Calculated properties

ωB97X-D3(BJ) predicts that gaseous CHF2CN⁺ (doublet, cation of: difluoroacetonitrile) has a Hirshfeld spin population on the C atom not bonded to H of 0.10 and an integrated spin density on the N atom (Hirshfeld partitioning) of 0.48.
ωB97X-D3(BJ) gives gaseous CF3CH2OH⁺ (doublet, cation of: 2,2,2-trifluoroethanol) a Hirshfeld spin population on the C atom not bonded to H of 0.26 and a Hirshfeld spin on each F of 0.09.